| compound | case | theory | remark | result |
|---|---|---|---|---|
| reaction Ti(CH3CH(CH3)O)3(CH3C(CH3)O)* → Ti(CH3CH(CH3)O)3* + CH3C(CH3)O* on Si/Ti-terminated C54-TiSi2(131) (axes a < b < c) | - | harmonic transition-state theory on optB88-vdW//rev-vdW-DF2 | the same calculation in rev-vdW-DF2 missed its lab check on barriers | log₁₀ of the forward rate constant kf (s⁻¹) at 200 °C 4.7; log₁₀ of the forward rate constant kf (s⁻¹) at 300 °C 6.2; log₁₀ of the forward rate constant kf (s⁻¹) at 400 °C 7.3; log10(k_rev/s⁻¹) at 300 °C, per site at unit coverages -5.6 |
| bond-breaking step that turns adsorbed CHCHCHC into adsorbed CCHCHC plus hydrogen adatom on Al/Ru-terminated RuAl(110) | - | harmonic transition-state theory on rev-vdW-DF2 | this method missed its lab check on barriers | log₁₀ of the forward rate constant kf (s⁻¹) at 200 °C 12.0; log₁₀ of the forward rate constant kf (s⁻¹) at 300 °C 12.2; log₁₀ of the forward rate constant kf (s⁻¹) at 400 °C 12.4; log10(k_rev/s⁻¹) at 300 °C, per site at unit coverages 8.0 |
| reaction Ni(tmeda)Cl2* → Ni(CH3N(CH2)CH2CH2N(CH3)CH3)Cl2* + H* on Al/Ni-terminated NiAl(110) precovered with 3.0 CH3CH(CH2)CH3 per nm² | 1.64 nm² cell, tmeda: tetramethylethylenediamine | harmonic transition-state theory on RPBE//rev-vdW-DF2 | the barrier may be far too high, as the path may not begin at the reactant's lowest pose; the barrier may be too low, as DFT didn't follow the whole path; may be too fast, as any rise to the separated fragments isn't counted; may be bound too weakly, as this method favours another spin; the reactant is unbound in this method, so this means little | log₁₀ of the forward rate constant kf (s⁻¹) at 200 °C -19.6; log₁₀ of the forward rate constant kf (s⁻¹) at 300 °C -14.2; log₁₀ of the forward rate constant kf (s⁻¹) at 400 °C -10.3 |
| the reaction MoO2(acac)2* → MoO2(CH3C(O)CHC(CH2)O)(acac)* + H* on Mo(321) precovered with 9.0 NH per nm² | 1.67 nm² cell, acac: acetylacetonate | harmonic transition-state theory on r2SCAN+rVV10//rev-vdW-DF2 | the same calculation in rev-vdW-DF2 missed its lab check on clean surfaces' barriers; the layer rearranges into a higher form than its reference, and a lower one may exist; the search may have missed a lower arrangement of the layer; may be too fast, as any rise to the separated fragments isn't counted | log₁₀ of the forward rate constant kf (s⁻¹) at 200 °C 7.9; log₁₀ of the forward rate constant kf (s⁻¹) at 300 °C 8.9; log₁₀ of the forward rate constant kf (s⁻¹) at 400 °C 9.5; log10 of the probability of reaction per impinging gas molecule at 300 °C, provided the layer does not block it 0.0 |
| *CH3CH2CH3 → *CH3CH2CH2 + *H over Pt(111) | - | harmonic transition-state theory on RPBE//rev-vdW-DF2 | the reactant is unbound in this method, so this means little | log₁₀ of the forward rate constant kf (s⁻¹) at 200 °C 3.6; log₁₀ of the forward rate constant kf (s⁻¹) at 300 °C 5.1; log₁₀ of the forward rate constant kf (s⁻¹) at 400 °C 6.2 |
| reaction ScI3* + Al* → ScI2* + AlI* on Al/Sc-terminated Al3Sc(111) precovered with 16.4 Al per nm² | 1.16 nm² cell | harmonic transition-state theory on optB88-vdW//rev-vdW-DF2 | the same calculation in rev-vdW-DF2 missed its lab check on clean surfaces' barriers; the surface itself rearranges; the layer rearranges into a lower form than its reference; an adsorbed state may be short-lived; a lower minimum lies just before the saddle; may be too fast, as any rise to the separated fragments isn't counted | log10(kf/s⁻¹) at 200 °C, per site at unit coverages 8.2; log10(kf/s⁻¹) at 300 °C, per site at unit coverages 9.0; log10(kf/s⁻¹) at 400 °C, per site at unit coverages 9.5 |
| reaction Ru(dmbd)(CO)3* → Ru(CH3C(CH)C(CH2)CH3)(CO)3* + H* on Ru(10-15) precovered with 11.8 H per nm² | 1.69 nm² cell, dmbd: 2,3-dimethylbutadiene | harmonic transition-state theory on optB88-vdW//rev-vdW-DF2 | the same calculation in rev-vdW-DF2 missed its lab check on clean surfaces' barriers; an adsorbed state may be short-lived; it may split as it lands; may be too fast, as any rise to the separated fragments isn't counted | log₁₀ of the forward rate constant kf (s⁻¹) at 200 °C 3.4; log₁₀ of the forward rate constant kf (s⁻¹) at 300 °C 4.9; log₁₀ of the forward rate constant kf (s⁻¹) at 400 °C 6.0 |
| transfer of CH3CH(CH3)NCHCHNC(CH3)CH3 from adsorbed Ni(CH3CH(CH3)NCHCHNC(CH3)CH3) onto the Al-terminated Ni2Al3(10-11) surface leaving Ni as an adatom | - | harmonic transition-state theory on optB88-vdW//rev-vdW-DF2 | the same calculation in rev-vdW-DF2 missed its lab check on barriers | log₁₀ of the forward rate constant kf (s⁻¹) at 200 °C 7.8; log₁₀ of the forward rate constant kf (s⁻¹) at 300 °C 8.7; log₁₀ of the forward rate constant kf (s⁻¹) at 400 °C 9.3; log10(k_rev/s⁻¹) at 300 °C, per site at unit coverages 4.2 |
| reaction CCC* → C2* + C* on Al/Cu-terminated η2-CuAl(001) (axes b < c < a) | - | harmonic transition-state theory on RPBE//rev-vdW-DF2 | - | log₁₀ of the forward rate constant kf (s⁻¹) at 200 °C 2.0; log₁₀ of the forward rate constant kf (s⁻¹) at 300 °C 3.9; log₁₀ of the forward rate constant kf (s⁻¹) at 400 °C 5.3; log10(k_rev/s⁻¹) at 300 °C, per site at unit coverages 2.4 |
| the reaction CH3N(CH3)CH2CHN(CH3)CH3* → CH3N(CH3)CH2CH* + N(CH3)2* on Ni/Si-terminated NiSi(010) (axes b < a < c) | - | harmonic transition-state theory on optB88-vdW//rev-vdW-DF2 | the same calculation in rev-vdW-DF2 missed its lab check on barriers | log₁₀ of the forward rate constant kf (s⁻¹) at 200 °C 7.1; log₁₀ of the forward rate constant kf (s⁻¹) at 300 °C 8.2; log₁₀ of the forward rate constant kf (s⁻¹) at 400 °C 9.1; log10(k_rev/s⁻¹) at 300 °C, per site at unit coverages -0.2 |
| the reaction Ni(CO)2* → Ni(CO)* + CO* on Si-terminated NiSi2(111) precovered with 15.6 Ni per nm² | 1.15 nm² cell | harmonic transition-state theory on optB88-vdW//rev-vdW-DF2 | the same calculation in rev-vdW-DF2 missed its lab check on clean surfaces' barriers | log₁₀ of the forward rate constant kf (s⁻¹) at 200 °C 5.8; log₁₀ of the forward rate constant kf (s⁻¹) at 300 °C 6.9; log₁₀ of the forward rate constant kf (s⁻¹) at 400 °C 7.8; log10(k_rev/s⁻¹) at 300 °C, per site at unit coverages 8.2 |
| the reaction H2* → 2 H* on Al-terminated Al3Ti(110) precovered with 8.6 I per nm² | 1.4 nm² cell | harmonic transition-state theory on rev-vdW-DF2 | this method missed its lab check on clean surfaces' barriers; the surface itself rearranges; the layer rearranges into a lower form than its reference; the layer has a lower arrangement that the search missed; counts from the reactant's rearranged layer; the top may be too high, as its layer is in a higher form than the reactant's; the search may have missed a lower arrangement of the layer; may include a further rebuilding of the surface; a lower path may have been missed; DFT didn't follow the whole path | log₁₀ of the forward rate constant kf (s⁻¹) at 200 °C -4.3; log₁₀ of the forward rate constant kf (s⁻¹) at 300 °C -1.8; log₁₀ of the forward rate constant kf (s⁻¹) at 400 °C -0.1 |
| reaction Rh(C2H4)2(acac)* → Rh(C2H4)(acac)* + C2H4* on Rh(211) precovered with 7.9 NH per nm² | 1.78 nm² cell, acac: acetylacetonate | harmonic transition-state theory on RPBE//rev-vdW-DF2 | a lower path, on which other bonds change too, may exist; may be too fast, as any rise to the separated fragments isn't counted; the reactant is unbound in this method, so this means little | log₁₀ of the forward rate constant kf (s⁻¹) at 200 °C -3.8; log₁₀ of the forward rate constant kf (s⁻¹) at 300 °C -0.6; log₁₀ of the forward rate constant kf (s⁻¹) at 400 °C 1.7 |
| the reaction Hf(CH3O)(MeCp)2(CH3)* → Hf(CH3O)(MeCp)(CH3)* + (MeCp)* on Si-terminated HfSi(210) (axes b < c < a) | - | harmonic transition-state theory on r2SCAN+rVV10//rev-vdW-DF2 | the same calculation in rev-vdW-DF2 missed its lab check on barriers; DFT didn't follow the whole path | log₁₀ of the forward rate constant kf (s⁻¹) at 200 °C 4.3; log₁₀ of the forward rate constant kf (s⁻¹) at 300 °C 6.1; log₁₀ of the forward rate constant kf (s⁻¹) at 400 °C 7.4; log10(k_rev/s⁻¹) at 300 °C, per site at unit coverages -5.9; log10 of the reactive sticking coefficient at 300 °C 0.0 |
| Si3H8* → SiH3SiH2* + SiH3* on Cl-precovered, Si-terminated NbSi2(10-12) (9.1 Cl/nm²) | 1.53 nm² cell | harmonic transition-state theory on r2SCAN+rVV10//rev-vdW-DF2 | the same calculation in rev-vdW-DF2 missed its lab check on clean surfaces' barriers; the surface itself rearranges; an adsorbed state may be short-lived; it may split as it lands; the layer has a lower arrangement that the search missed; the layer rearranges into a higher form than its reference, and a lower one may exist; the search may have missed a lower arrangement of the layer; may include a further rebuilding of the surface; getting through the layer probably has a higher barrier; only an estimate, as no saddle converged | log₁₀ of the forward rate constant kf (s⁻¹) at 200 °C -7.6; log₁₀ of the forward rate constant kf (s⁻¹) at 300 °C -4.6; log₁₀ of the forward rate constant kf (s⁻¹) at 400 °C -2.5 |
| surface reaction CH3O* → CH3* + O* on aluminum-terminated D023-ZrAl3(110) | - | harmonic transition-state theory on rev-vdW-DF2 | this method missed its lab check on barriers | log₁₀ of the forward rate constant kf (s⁻¹) at 200 °C 0.2; log₁₀ of the forward rate constant kf (s⁻¹) at 300 °C 2.6; log₁₀ of the forward rate constant kf (s⁻¹) at 400 °C 4.4; log10(k_rev/s⁻¹) at 300 °C, per site at unit coverages -6.8 |
| Si3H8* + Cl* → SiH3SiH2SiH2* + HCl* step on Si-terminated WSi2(112) (tetragonal phase) at 8.0 nm⁻² Cl precoverage | 1.24 nm² cell | harmonic transition-state theory on optB88-vdW//rev-vdW-DF2 | the same calculation in rev-vdW-DF2 missed its lab check on clean surfaces' barriers; the surface itself rearranges; the layer rearranges into a lower form than its reference; the layer has a lower arrangement that the search missed; the barrier may be too high, as the path starts above the reactants' lowest state; the layer rearranges into a higher form than its reference, and a lower one may exist; may include a further rebuilding of the surface | log10(kf/s⁻¹) at 200 °C, per site at unit coverages -9.9; log10(kf/s⁻¹) at 300 °C, per site at unit coverages -6.2; log10(kf/s⁻¹) at 400 °C, per site at unit coverages -3.5; log10(k_rev/s⁻¹) at 300 °C, per site at unit coverages 2.2 |
| reaction HCl* + O* → OH* + Cl* on Si-terminated ZrSi2(021) (axes c < a < b) | - | harmonic transition-state theory on optB88-vdW//rev-vdW-DF2 | the same calculation in rev-vdW-DF2 missed its lab check on barriers | log10(kf/s⁻¹) at 200 °C, per site at unit coverages 12.1; log10(kf/s⁻¹) at 300 °C, per site at unit coverages 12.1; log10(kf/s⁻¹) at 400 °C, per site at unit coverages 12.1; log10(k_rev/s⁻¹) at 300 °C, per site at unit coverages 2.2 |
| the reaction Al(C2H5)3* → Al(C2H5)2* + C2H5* on Al/Ir-terminated IrAl(110) precovered with 3.9 C2H5 per nm² | 1.02 nm² cell | harmonic transition-state theory on optB88-vdW//rev-vdW-DF2 | the same calculation in rev-vdW-DF2 missed its lab check on clean surfaces' barriers; an adsorbed state may be short-lived; it may split as it lands; may be too fast, as any rise to the separated fragments isn't counted | log₁₀ of the forward rate constant kf (s⁻¹) at 200 °C 8.8; log₁₀ of the forward rate constant kf (s⁻¹) at 300 °C 9.4; log₁₀ of the forward rate constant kf (s⁻¹) at 400 °C 9.8 |
| cyclo[CCH2CH2CHCHCHCH2CH]_ad + O_ad → cyclo[CCH2CH2CCHCH2CHCH]_ad + OH_ad on the (100) surface of Ir | - | harmonic transition-state theory on RPBE//rev-vdW-DF2 | - | log10(kf/s⁻¹) at 200 °C, per site at unit coverages 3.6; log10(kf/s⁻¹) at 300 °C, per site at unit coverages 5.1; log10(kf/s⁻¹) at 400 °C, per site at unit coverages 6.2; log10(k_rev/s⁻¹) at 300 °C, per site at unit coverages 3.5 |
| bond-breaking step that turns adsorbed SiHOCH(CH3)2 into adsorbed SiOCH(CH3)2 plus hydrogen adatom on Si/Ti-terminated Ti5Si3(0001) | - | harmonic transition-state theory on rev-vdW-DF2 | this method missed its lab check on barriers; the program warned about an electronic state; the barrier may be too low, as DFT didn't follow the whole path | log₁₀ of the forward rate constant kf (s⁻¹) at 200 °C 6.2; log₁₀ of the forward rate constant kf (s⁻¹) at 300 °C 7.4; log₁₀ of the forward rate constant kf (s⁻¹) at 400 °C 8.3; log10(k_rev/s⁻¹) at 300 °C, per site at unit coverages 1.9 |
| the reaction Hf(HBr)(NH)Br3* → Hf(NH)Br3* + HBr* on Hf/N-terminated HfN(100) | - | harmonic transition-state theory on optB88-vdW//rev-vdW-DF2 | the same calculation in rev-vdW-DF2 missed its lab check on barriers; freeing the products takes more than this barrier; only an estimate, as no saddle converged; a reactant or product has no intact minimum | log₁₀ of the forward rate constant kf (s⁻¹) at 200 °C 9.7; log₁₀ of the forward rate constant kf (s⁻¹) at 300 °C 10.2; log₁₀ of the forward rate constant kf (s⁻¹) at 400 °C 10.6 |
| decomposition of SiBrCl* to SiBr* and Cl* on the Sc/Si-terminated (010) surface of ScSi indexed with c < a < b | - | harmonic transition-state theory on rev-vdW-DF2 | this method missed its lab check on barriers; the barrier may be far too high, as the path may not begin at the reactant's lowest pose; the saddle is mainly another motion than the bond's breaking | log₁₀ of the forward rate constant kf (s⁻¹) at 200 °C 5.8; log₁₀ of the forward rate constant kf (s⁻¹) at 300 °C 7.0; log₁₀ of the forward rate constant kf (s⁻¹) at 400 °C 7.8 |
| surface reaction SiH2I2(a) → SiH2I(a) + I(a) on the Si termination of Mo3Si(110) in the presence of 8.9 preadsorbed Si atoms per nm² | 1.35 nm² cell | harmonic transition-state theory on optB88-vdW//rev-vdW-DF2 | the same calculation in rev-vdW-DF2 missed its lab check on clean surfaces' barriers; DFT didn't follow the whole path | log₁₀ of the forward rate constant kf (s⁻¹) at 200 °C 8.2; log₁₀ of the forward rate constant kf (s⁻¹) at 300 °C 8.8; log₁₀ of the forward rate constant kf (s⁻¹) at 400 °C 9.2; log10(k_rev/s⁻¹) at 300 °C, per site at unit coverages 1.2; log10 of the reactive sticking coefficient at 300 °C -1.6 |
| AlH2* + CuCl* -> AlH2Cl* + Cu* on Al/Cu-terminated θ CuAl2 (101) | - | harmonic transition-state theory on RPBE//rev-vdW-DF2 | - | log10(kf/s⁻¹) at 200 °C, per site at unit coverages 9.2; log10(kf/s⁻¹) at 300 °C, per site at unit coverages 9.8; log10(kf/s⁻¹) at 400 °C, per site at unit coverages 10.2; log10(k_rev/s⁻¹) at 300 °C, per site at unit coverages 7.1 |
| Cl transfer from adsorbed SiBr2Cl to the Mo/Si-terminated tetragonal MoSi2(110) surface to give SiBr2* and Cl* | - | harmonic transition-state theory on optB88-vdW//rev-vdW-DF2 | the same calculation in rev-vdW-DF2 missed its lab check on barriers; the saddle has no imaginary mode on a rigid slab | log₁₀ of the forward rate constant kf (s⁻¹) at 200 °C 9.6; log₁₀ of the forward rate constant kf (s⁻¹) at 300 °C 10.1; log₁₀ of the forward rate constant kf (s⁻¹) at 400 °C 10.5; log10(k_rev/s⁻¹) at 300 °C, per site at unit coverages 7.1 |
| reaction Co(Me-amd)2* → Co(CH3NC(CH3)NCH2)(Me-amd)* + H* on Co/Si-terminated CoSi(100) precovered with 20.5 Co per nm² | 1.56 nm² cell, Me-amd: N,N'-dimethylacetamidinate | harmonic transition-state theory on r2SCAN+rVV10//rev-vdW-DF2 | the same calculation in rev-vdW-DF2 missed its lab check on clean surfaces' barriers; the energy of spin polarization is rev-vdW-DF2's; the slab's lower magnetic state isn't used; may be too fast, as any rise to the separated fragments isn't counted; may be off by tenths of an eV, from the treatment of spin; may be bound too weakly, as this method favours another spin | log₁₀ of the forward rate constant kf (s⁻¹) at 200 °C 6.4; log₁₀ of the forward rate constant kf (s⁻¹) at 300 °C 7.4; log₁₀ of the forward rate constant kf (s⁻¹) at 400 °C 8.2 |
| H scission step SiHOC(CH3)(CHC(CH3)(O))* → SiOC(CH3)(CHC(CH3)(O))* + H* on the Co/Si termination of CoSi2(110) | - | harmonic transition-state theory on r2SCAN+rVV10//rev-vdW-DF2 | the same calculation in rev-vdW-DF2 missed its lab check on barriers | log₁₀ of the forward rate constant kf (s⁻¹) at 200 °C 7.2; log₁₀ of the forward rate constant kf (s⁻¹) at 300 °C 8.3; log₁₀ of the forward rate constant kf (s⁻¹) at 400 °C 9.1; log10(k_rev/s⁻¹) at 300 °C, per site at unit coverages 9.8 |